First-principles data

Calculations on holes in TiFeCoAl [F-43m] with r2SCAN+SOC (remark: The undoped crystal's own electrons and holes change the coefficient by 10 μV/K or more up to 10¹⁹ per cm³ at 600 K and up to 10²⁰ at 900 K, and the second set's often at heavier doping and lower temperature too. Those values hang on the gap, and on giving electrons and holes the same relaxation time. HSE06 gives these bands a gap of 1.43 eV) yield a maximum S²σ/τ at 300 K of 10 ×10¹⁰ W/(m K² s), a maximum S²σ/τ at 600 K of 25 ×10¹⁰ W/(m K² s) and a maximum S²σ/τ at 900 K of 52 ×10¹⁰ W/(m K² s).
Calculations on free holes in gamma-CaSO₄ [P6₂22] with HSE06+SOC yield a maximum S²σ/τ at 300 K of 6.4 ×10¹⁰ W/(m K² s), a maximum S²σ/τ at 600 K of 9.7 ×10¹⁰ W/(m K² s) and a maximum S²σ/τ at 900 K of 11 ×10¹⁰ W/(m K² s).
With HSE06+SOC, we obtain for free holes in GaTaO₄ [C2/m] (remark: The holes are so heavy that they may hop rather than move in bands, which the calculation assumes) a maximum S²σ/τ at 300 K of 11 ×10¹⁰ W/(m K² s), a maximum S²σ/τ at 600 K of 12 ×10¹⁰ W/(m K² s) and a maximum S²σ/τ at 900 K of 14 ×10¹⁰ W/(m K² s).
With r2SCAN+SOC, we obtain for holes in CuPS3 [P42/mnm] (remark: The undoped crystal's own electrons and holes change the coefficient by 10 μV/K or more up to 10¹⁸ per cm³ at 900 K, and the second set's often at heavier doping and lower temperature too. Those values hang on the gap, and on giving electrons and holes the same relaxation time. r2SCAN usually makes a gap too narrow. HSE06 gives these bands a gap of 2.23 eV) a maximum S²σ/τ at 300 K of 12 ×10¹⁰ W/(m K² s), a maximum S²σ/τ at 600 K of 26 ×10¹⁰ W/(m K² s) and a maximum S²σ/τ at 900 K of 32 ×10¹⁰ W/(m K² s).
Calculations on electrons in BaAl2Sb2O7 [R32] with HSE06+SOC yield a maximum S²σ/τ at 300 K of 15 ×10¹⁰ W/(m K² s), a maximum S²σ/τ at 600 K of 28 ×10¹⁰ W/(m K² s) and a maximum S²σ/τ at 900 K of 40 ×10¹⁰ W/(m K² s).
With HSE06, we obtain for n-type conduction in perovskite HoScO₃ a maximum S²σ/τ at 300 K of 28 ×10¹⁰ W/(m K² s), a maximum S²σ/τ at 600 K of 44 ×10¹⁰ W/(m K² s) and a maximum S²σ/τ at 900 K of 47 ×10¹⁰ W/(m K² s).
Calculations on free holes in Th₂AlH₄ [I4/mcm] with HSE06+SOC yield a maximum S²σ/τ at 300 K of 0.53 ×10¹⁰ W/(m K² s), a maximum S²σ/τ at 600 K of 1.4 ×10¹⁰ W/(m K² s) and a maximum S²σ/τ at 900 K of 1.8 ×10¹⁰ W/(m K² s).
With r2SCAN+SOC, we obtain for free holes in h-MgO [P6₃/mmc] a maximum S²σ/τ at 300 K of 5.2 ×10¹⁰ W/(m K² s), a maximum S²σ/τ at 600 K of 21 ×10¹⁰ W/(m K² s) and a maximum S²σ/τ at 900 K of 50 ×10¹⁰ W/(m K² s).
Calculations on holes in clinoenstatite (MgSiO3) [P21/c] with HSE06+SOC (remark: The holes are so heavy that they may hop rather than move in bands, which the calculation assumes) yield a maximum S²σ/τ at 300 K of 6.0 ×10¹⁰ W/(m K² s), a maximum S²σ/τ at 600 K of 9.0 ×10¹⁰ W/(m K² s) and a maximum S²σ/τ at 900 K of 9.1 ×10¹⁰ W/(m K² s).
Calculations on free holes in C₆H₆CdINO₃ [P-1] with HSE06+SOC (remark: The holes are so heavy that they may hop rather than move in bands, which the calculation assumes) yield a maximum S²σ/τ at 300 K of 1.8 ×10¹⁰ W/(m K² s), a maximum S²σ/τ at 600 K of 1.2 ×10¹⁰ W/(m K² s) and a maximum S²σ/τ at 900 K of 1.1 ×10¹⁰ W/(m K² s).
With r2SCAN+SOC, we obtain for electrons in NaLi3(NH2)4 [I-4] a maximum S²σ/τ at 300 K of 3.1 ×10¹⁰ W/(m K² s), a maximum S²σ/τ at 600 K of 8.5 ×10¹⁰ W/(m K² s) and a maximum S²σ/τ at 900 K of 15 ×10¹⁰ W/(m K² s).
Calculations on holes in Ag2Mo3Te3O16 [C2] with r2SCAN+SOC (remark: The holes are so heavy that they may hop rather than move in bands, which the calculation assumes) yield a maximum S²σ/τ at 300 K of 2.9 ×10¹⁰ W/(m K² s), a maximum S²σ/τ at 600 K of 2.7 ×10¹⁰ W/(m K² s) and a maximum S²σ/τ at 900 K of 2.4 ×10¹⁰ W/(m K² s).
With HSE06+SOC, we obtain for holes in Ca2ZnWN4 [Pmn21] a maximum S²σ/τ at 300 K of 15 ×10¹⁰ W/(m K² s), a maximum S²σ/τ at 600 K of 21 ×10¹⁰ W/(m K² s) and a maximum S²σ/τ at 900 K of 23 ×10¹⁰ W/(m K² s).
Calculations on free holes in CdCN₃H₆I₃ [Cc] with r2SCAN+SOC yield a maximum S²σ/τ at 300 K of 7.4 ×10¹⁰ W/(m K² s), a maximum S²σ/τ at 600 K of 11 ×10¹⁰ W/(m K² s) and a maximum S²σ/τ at 900 K of 11 ×10¹⁰ W/(m K² s).
With r2SCAN+SOC, we obtain for free holes in SrLaMgNbO₆ [I-4] a maximum S²σ/τ at 300 K of 22 ×10¹⁰ W/(m K² s), a maximum S²σ/τ at 600 K of 34 ×10¹⁰ W/(m K² s) and a maximum S²σ/τ at 900 K of 37 ×10¹⁰ W/(m K² s).
With r2SCAN+SOC, we obtain for free holes in IrSe₂ [Pnma] (remark: The undoped crystal's own electrons and holes change the coefficient by 10 μV/K or more up to 10²¹ per cm³ at 300 K, up to 10²¹ at 600 K and up to 10²¹ at 900 K, and the second set's often at heavier doping and lower temperature too. Those values hang on the overlap, and on giving electrons and holes the same relaxation time. r2SCAN can close a real gap. HSE06 gives these bands no gap) a maximum S²σ/τ at 300 K of 5.5 ×10¹⁰ W/(m K² s), a maximum S²σ/τ at 600 K of 10 ×10¹⁰ W/(m K² s) and a maximum S²σ/τ at 900 K of 8.7 ×10¹⁰ W/(m K² s).